{"compound": "La2ScPd4Sb3", "space_group": "No. 115", "method": "r2SCAN", "Vzz at the La nucleus [×10²¹ V/m²]": -5.38, "η of the EFG at La": 0.96, "unsigned quadrupole coupling constant (QCC) of La [MHz]": 26.8, "max. NQR freq. (La) [MHz]": 5.18, "Vzz at the Sc nucleus [×10²¹ V/m²]": 1.61, "η of the EFG at Sc": 0.00}
{"compound": "CsYS4", "space_group": "No. 125", "method": "r2SCAN+rVV10", "nearest-neighbour spacing d(S–S) [Å]": 2.11, "Y–S nearest-neighbor distance [Å]": 2.85, "Cs–S nearest-neighbor distance [Å]": 3.56}
{"compound": "Li2AgRuCl8", "space_group": "No. 10", "method": "r2SCAN", "valence-band separation Ev1 − Ev2 within the VBM spin channel [eV]": 0.34}
{"compound": "Rb2Pb(SeO4)2", "space_group": "No. 166", "method": "GW (G0W0@r2SCAN)", "calculated band-gap energy [eV]": 6.5}